DFT results

indium monobismuthide (InBi) [P4/nmm], gold at the indium position, substitution level 1/16; DFT-PBEsol; a: 4.829 Å; unit-cell parameter c: 4.956 Å; doped-site bond distance d_avg, averaged over the 12 nearest neighbours: 3.384 Å; change in average atomic volume: -1.353 %
Ba₂In₂Bi₂P [C2/m]; DFT (r2SCAN); a: 13.15 Å; cell length b: 4.387 Å; unit-cell parameter c: 8.657 Å; mass density: 6.763 g/cm³; average nearest-neighbour interatomic distance: 2.927 Å; conventional unit-cell parameter β: 110.4 degrees
Lu₄Zr₃O₁₂ [P1̄]; hybrid DFT (HSE06); a: 6.260 Å; cell length b: 6.289 Å; unit-cell parameter c: 6.450 Å
Y2TeSe [P4mm]; DFT-PBEsol; a: 4.088 Å; unit-cell parameter c: 6.124 Å; mass density: 6.237 g/cm³; average nearest-neighbour interatomic distance: 2.905 Å; minimum interatomic distance: 2.865 Å
Ti₂V₂C₃N [R3̄m]; DFT (r2SCAN); a: 2.980 Å; unit-cell parameter c: 29.12 Å; mass density: 5.509 g/cm³; average nearest-neighbour interatomic distance: 2.099 Å; minimum interatomic distance: 2.084 Å
InGa₃Se₄Te₂ [Cm]; hybrid DFT (HSE06); a: 13.26 Å; cell length b: 4.062 Å; unit-cell parameter c: 11.95 Å; conventional unit-cell parameter β: 114.5 degrees
In₇Te₁₀ [R32], gallium at the tellurium position (site 3 of 5), substitution level 1/20; DFT (r2SCAN); a: 15.18 Å; unit-cell parameter c: 19.18 Å; doped-site bond distance d_avg, averaged over the 2 nearest neighbours: 2.742 Å; change in average atomic volume: -0.554 %
Mg₂Sn₂GeO₈ [C2/m]; hybrid DFT (HSE06); a: 11.68 Å; cell length b: 3.092 Å; unit-cell parameter c: 9.832 Å